Computed values

A Co_Al center in AlN (aluminum nitride) (charge -2, spin 1, about C1 symmetry, nucleus: N with 3 Al at 1.81 to 1.82 Å and 1 Co at 2.11 Å, 2.11 Å from the atom with the most spin) was studied in r2SCAN on HSE06 geometries (remark: in a test radical the isotropic part was over 25% off the all-electron value), where its ¹⁴N isotropic hyperfine coupling constant equals 2.15 MHz and its nitrogen-14 anisotropic hyperfine parameter (A∥ − a)/2 equals 0.76 MHz.